DFT results

- clean rutile TiO2(110) surface, ligand transfer O* + Hacnac → O-H* + acnac* (acnac = 4-iminopent-2-en-2-olate), which hands acnac to a top Ti atom (originally bonded to 5 O), surface unit cell of 1.15 nm²: r2SCAN+rVV10 (remark: sensitive to the slab's thickness) new O–Ti bond length in the product 1.93 Å, new H–O bond length in the product 0.97 Å